When gaseous TiCl3Br (name: bromotrichlorotitanium) is calculated with ωB97M-V without VV10//ωB97X-D3(BJ) (remark: not checked against measurements), the mean static electronic polarizability is 15.1 Å³.